Simulation summary

[r2SCAN+rVV10] Rb3SBr [Pnma]: average partial charge on rubidium by Bader partitioning = 0.79 e, average partial charge on sulfur by Bader partitioning = -1.52 e, average partial charge on bromine by Bader partitioning = -0.85 e
[r²SCAN] monoclinic Na2MnZr2S6 [No. 12]: average partial charge on sodium by Bader partitioning = 0.87 e, average partial charge on manganese by Bader partitioning = 1.29 e, average partial charge on zirconium by Bader partitioning = 2.22 e, average partial charge on sulfur by Bader partitioning = -1.25 e
[r2SCAN+rVV10] rhombohedral NaSc3Cl8 [No. 166]: average partial charge on sodium by Bader partitioning = 0.86 e, average partial charge on scandium by Bader partitioning = 1.77 e, average partial charge on chlorine by Bader partitioning = -0.77 e
[r²SCAN] Sr2Ti2SbAsOF2 [I4mm]: average partial charge on strontium by Bader partitioning = 1.60 e, average partial charge on titanium by Bader partitioning = 1.50 e, average partial charge on antimony by Bader partitioning = -1.46 e, average partial charge on arsenic by Bader partitioning = -1.61 e, average partial charge on oxygen by Bader partitioning = -1.40 e, average partial charge on fluorine by Bader partitioning = -0.87 e